Simulation summary

- CdBiO2Br (space group P21/m), (010) surface, 8.4 Å film: PBE+D3(BJ) (remark: doubtful: it includes the strain energy of another functional's geometry) surface energy 0.58 J/m2
- LiSrTiH₆ (space group F4̄3m, cubic): PBE largest spin moment on one atom 0.817 μB
- CsPbI2Cl (space group P4/mmm): PET-OMAD-S (machine-learned potential) elastic Debye temperature 111.6 K
- CdHgSSe (112̄0) (space group R3m, rhombohedral), 6.4 Å film: PBE ionization energy 5.56 eV
- WMoSeSTe₂, isolated sheet: PBE energy of formation -0.41 eV/atom
- PbSe (lead selenide), (001)-oriented film, about 9 Å thick, with Mg for the outermost Pb: PBEsol ionization energy 5.07 eV
- MoSi₃C₄ (space group P3m1, trigonal), neutral carbon monovacancy (site 3 of 4), 32-atom cell, from the pure elements: r²SCAN defect formation energy 1.96 eV
- nitratine (sodium nitrate) (space group R3̄c, rhombohedral), chlorine substitutional on oxygen, 4.17% Cl: PBEsol net spin moment of the cell 1 μB, largest spin moment on one atom 0.286 μB
- In₂PAs (space group P4̄m2, tetragonal), neutral arsenic monovacancy, 32-atom cell: revPBE+D3(BJ) (remark: doubtful) net spin moment of the cell 0.460 μB, largest spin moment on one atom 0.054 μB
- Ge₅STe₄ (010) (space group Cm, monoclinic), 8.1 Å film: HSE06@PBE calculated band gap 0.99 eV
- GaAlInN₃ (112̄0) (space group P3m1, trigonal), 6.1 Å film: PBEsol mean distance to the nearest neighbour 1.976 Å, distance between the film's outermost nuclei 4.982 Å, shortest distance between two atoms 1.900 Å
- CdI2-type hafnium diselenide: PBE+D3(BJ) energy of formation -1.34 eV/atom
- Ga3AlN4 (space group P3m1), (11-20) surface, 4.7 Å film: LDA ionization energy 5.84 eV
- NbPSe (001) (space group Immm, orthorhombic), 18.6 Å film: PBE work function 5.08 eV
- KAgBr₂ (101̄0) (space group P3̄m1, trigonal), 14.7 Å film: HSE06@PBE calculated smallest direct gap 3.438 eV
- TaReS₂Te₂ (space group Imm2, orthorhombic), neutral sulfur-on-rhenium antisite defect, 24-atom cell, from the pure elements: PBEsol defect formation energy 2.10 eV
- TaGe2 (space group P6222): PBE lattice constant a 5.005 Å, lattice constant c 6.802 Å, density 11.01 g/cm³, mean distance to the nearest neighbour 2.683 Å, mean distance from Ta to its 10 nearest neighbours 2.812 Å; vs experiment: a = 4.96, c = 6.75 Å (C40), density 11.392 g/cm³ (CrSi2 type, X-ray density)
- paraelectric cesium dihydrogen phosphate, germanium substitutional on phosphorus, 1 in 4: revPBE+D3 net spin moment of the cell 1 μB, largest spin moment on one atom 0.199 μB
- Al₃BAs₄ (space group P4̄3m, cubic): MACE-MPA-0 (machine-learned potential) energy of mixing from BAs and AlAs in the F-43m structure 135.3 meV/atom
- Co₃NiSi₈ (space group Pmmm, orthorhombic), neutral silicon interstitial, 24-atom cell: PBEsol density of states within about 0.4 eV of the Fermi level 0.196 states/eV per atom
- Bi4InSbTe9 (space group P1), neutral Bi vacancy (site 4 of 4), 30-atom cell, from the pure elements: PBE+D3 (remark: doubtful: it includes the strain energy of another functional's geometry) defect formation energy 1.91 eV
- CdIn₂O₄ (cadmium indate) (space group I4₁/amd, tetragonal), aluminum substitutional on indium, 1 in 8: PBE lattice constant a 6.524 Å, lattice constant c 9.213 Å, mean distance from the doped site to its 6 nearest neighbours 1.991 Å, change in volume per atom -3.474 %
- ε-tantalum nitride (space group P6̄2m, hexagonal), neutral nitrogen monovacancy, 36-atom cell, Ta-rich: PBEsol defect formation energy 0.95 eV
- C₂GeSi₅ (010) (space group Cm, monoclinic), 14.2 Å film: LDA density of states within about 0.2 eV of the Fermi level 0.208 states/eV per atom
- MgZn3S2Se2 (space group P3m1), (11-20) surface, 10.0 Å film: r²SCAN ionization energy 6.15 eV
- Mg₃ZnO₄ (112̄0) (space group R3̄m, rhombohedral), 4.5 Å film: PBEsol electron affinity 3.65 eV
- rutile-type silica (001), 8.1 Å film: PBE ionization energy 6.81 eV; vs experiment: SiO2 (amorphous): ionisation energy 9.4 eV
- GeSi₃O₈ (space group Cmmm, orthorhombic), antimony substitutional on silicon (site 1 of 2), 1 in 6: PBE+D3 calculated widest gap near the Fermi level 1.533 eV, calculated gap between filled and empty levels 0.000 eV
- nevskite (BiSe) (space group P-3m1), neutral Se-on-Bi antisite (site 3 of 3), 36-atom cell: PBE+D3(BJ) mean outward shift of the defect site's first shell of neighbours 0.046 Å, largest shift of a host atom 0.119 Å
- Mg2GeSiO6 (space group R3), neutral O vacancy (site 1 of 2), 40-atom cell: PBE mean outward shift of the defect site's first shell of neighbours -0.004 Å, largest shift of a host atom 0.243 Å
- ZnS (zinc sulfide) (space group Cm, monoclinic), neutral sulfur interstitial, 30-atom cell: HSE06@PBE calculated widest gap near the Fermi level 2.445 eV, calculated gap between filled and empty levels 2.445 eV; vs experiment: undoped ZnS (sphalerite, F-43m): band gap 3.6 eV
- CdZn₃O₄ (space group P3m1, trigonal), neutral oxygen monovacancy (site 3 of 4), 32-atom cell, from the pure elements: PBEsol defect formation energy 3.96 eV